{"formula": "Zn13Mo", "sg": "C2/m, No. 12", "xc": "r2SCAN meta-GGA", "intraband plasma frequency [eV]": 3.58, "r.m.s. Fermi speed [×10⁵ m/s]": 5.81, "ρ_0 × λ [×10⁻¹⁶ Ω m²]": 24.0, "minimum plasma frequency [eV]": 3.01, "maximum plasma frequency [eV]": 4.35, "ρλ along the most favorable axis [×10⁻¹⁶ Ω m²]": 17.1}
{"formula": "Ag4Zn3Al", "sg": "I4/mmm", "xc": "r2SCAN meta-GGA", "intraband plasma frequency [eV]": 8.28, "r.m.s. Fermi speed [×10⁵ m/s]": 13.5, "ρ_0 × λ [×10⁻¹⁶ Ω m²]": 9.96, "minimum plasma frequency [eV]": 8.06, "maximum plasma frequency [eV]": 8.39, "ρλ along the most favorable axis [×10⁻¹⁶ Ω m²]": 9.59}
{"formula": "SnPdNd", "sg": "Pnma, No. 62", "xc": "r2SCAN meta-GGA", "intraband plasma frequency [eV]": 3.31, "r.m.s. Fermi speed [×10⁵ m/s]": 3.98, "ρ_0 × λ [×10⁻¹⁶ Ω m²]": 19.4, "minimum plasma frequency [eV]": 2.94, "maximum plasma frequency [eV]": 3.83, "ρλ along the most favorable axis [×10⁻¹⁶ Ω m²]": 13.5}
{"formula": "Ir3Ni", "sg": "P4/mmm, No. 123", "xc": "r2SCAN meta-GGA", "intraband plasma frequency [eV]": 7.45, "r.m.s. Fermi speed [×10⁵ m/s]": 5.47, "ρ_0 × λ [×10⁻¹⁶ Ω m²]": 5.23, "minimum plasma frequency [eV]": 6.91, "maximum plasma frequency [eV]": 7.71, "ρλ along the most favorable axis [×10⁻¹⁶ Ω m²]": 4.94}
{"formula": "CoZr2B6", "sg": "Pbam, No. 55", "xc": "r2SCAN meta-GGA", "intraband plasma frequency [eV]": 1.71, "r.m.s. Fermi speed [×10⁵ m/s]": 2.58, "ρ_0 × λ [×10⁻¹⁶ Ω m²]": 46.1, "minimum plasma frequency [eV]": 1.51, "maximum plasma frequency [eV]": 2.00, "ρλ along the most favorable axis [×10⁻¹⁶ Ω m²]": 33.9}
{"formula": "Al2Au2MgLa", "sg": "P-3m1, No. 164", "xc": "r2SCAN meta-GGA", "intraband plasma frequency [eV]": 4.77, "r.m.s. Fermi speed [×10⁵ m/s]": 6.13, "ρ_0 × λ [×10⁻¹⁶ Ω m²]": 13.9, "minimum plasma frequency [eV]": 3.19, "maximum plasma frequency [eV]": 5.39, "ρλ along the most favorable axis [×10⁻¹⁶ Ω m²]": 11.2}
{"formula": "GaInTi4N2", "sg": "P-6m2, No. 187", "xc": "r2SCAN meta-GGA", "intraband plasma frequency [eV]": 3.25, "r.m.s. Fermi speed [×10⁵ m/s]": 3.48, "ρ_0 × λ [×10⁻¹⁶ Ω m²]": 18.3, "minimum plasma frequency [eV]": 2.47, "maximum plasma frequency [eV]": 3.58, "ρλ along the most favorable axis [×10⁻¹⁶ Ω m²]": 16.4}
{"formula": "RhNi2Ti3", "sg": "P4/mmm, No. 123", "xc": "r2SCAN meta-GGA", "intraband plasma frequency [eV]": 3.96, "r.m.s. Fermi speed [×10⁵ m/s]": 3.14, "ρ_0 × λ [×10⁻¹⁶ Ω m²]": 10.5, "minimum plasma frequency [eV]": 1.81, "maximum plasma frequency [eV]": 4.68, "ρλ along the most favorable axis [×10⁻¹⁶ Ω m²]": 7.53}
{"formula": "AlYSi", "sg": "Cmcm, No. 63", "xc": "r2SCAN meta-GGA", "intraband plasma frequency [eV]": 4.30, "r.m.s. Fermi speed [×10⁵ m/s]": 7.04, "ρ_0 × λ [×10⁻¹⁶ Ω m²]": 19.6, "minimum plasma frequency [eV]": 3.15, "maximum plasma frequency [eV]": 5.06, "ρλ along the most favorable axis [×10⁻¹⁶ Ω m²]": 13.4}
{"formula": "Lu4B3C4", "sg": "P-1, No. 2", "xc": "r2SCAN meta-GGA", "intraband plasma frequency [eV]": 3.49, "r.m.s. Fermi speed [×10⁵ m/s]": 6.04, "ρ_0 × λ [×10⁻¹⁶ Ω m²]": 25.4, "minimum plasma frequency [eV]": 2.23, "maximum plasma frequency [eV]": 4.17, "ρλ along the most favorable axis [×10⁻¹⁶ Ω m²]": 18.6}
{"formula": "CuAl2-type FeGe2", "xc": "r2SCAN meta-GGA", "intraband plasma frequency [eV]": 2.20, "r.m.s. Fermi speed [×10⁵ m/s]": 4.27, "ρ_0 × λ [×10⁻¹⁶ Ω m²]": 47.0, "minimum plasma frequency [eV]": 2.13, "maximum plasma frequency [eV]": 2.23, "ρλ along the most favorable axis [×10⁻¹⁶ Ω m²]": 46.2}
{"formula": "La2MnRh3Ge4", "sg": "P-4m2", "xc": "r2SCAN meta-GGA", "intraband plasma frequency [eV]": 2.84, "r.m.s. Fermi speed [×10⁵ m/s]": 3.13, "ρ_0 × λ [×10⁻¹⁶ Ω m²]": 21.7, "minimum plasma frequency [eV]": 1.39, "maximum plasma frequency [eV]": 3.34, "ρλ along the most favorable axis [×10⁻¹⁶ Ω m²]": 16.3}
{"formula": "ZrHf6Mg", "sg": "Amm2, No. 38", "xc": "r2SCAN meta-GGA", "intraband plasma frequency [eV]": 2.30, "r.m.s. Fermi speed [×10⁵ m/s]": 2.72, "ρ_0 × λ [×10⁻¹⁶ Ω m²]": 26.6, "minimum plasma frequency [eV]": 1.99, "maximum plasma frequency [eV]": 2.47, "ρλ along the most favorable axis [×10⁻¹⁶ Ω m²]": 24.3}
{"formula": "InCo2Y3", "sg": "P4/mmm, No. 123", "xc": "r2SCAN meta-GGA", "intraband plasma frequency [eV]": 3.75, "r.m.s. Fermi speed [×10⁵ m/s]": 5.16, "ρ_0 × λ [×10⁻¹⁶ Ω m²]": 19.6, "minimum plasma frequency [eV]": 3.13, "maximum plasma frequency [eV]": 4.02, "ρλ along the most favorable axis [×10⁻¹⁶ Ω m²]": 16.7}
{"formula": "TaFe", "sg": "Pm-3m", "xc": "r2SCAN meta-GGA", "intraband plasma frequency [eV]": 5.47, "r.m.s. Fermi speed [×10⁵ m/s]": 5.28, "ρ_0 × λ [×10⁻¹⁶ Ω m²]": 8.91, "degree of spin polarization of the current [%]": 61}
{"formula": "Al2Ti2Zr", "sg": "P4/mbm, No. 127", "xc": "r2SCAN meta-GGA", "intraband plasma frequency [eV]": 1.69, "r.m.s. Fermi speed [×10⁵ m/s]": 1.63, "ρ_0 × λ [×10⁻¹⁶ Ω m²]": 29.8, "minimum plasma frequency [eV]": 1.43, "maximum plasma frequency [eV]": 2.12, "ρλ along the most favorable axis [×10⁻¹⁶ Ω m²]": 20.3}